Calculated properties

Y3Ge5 on Ge(110) / r2SCAN / interface energy 0.364 J/m²
Dy on GaAs(001) / r2SCAN / interface energy -3.62 J/m²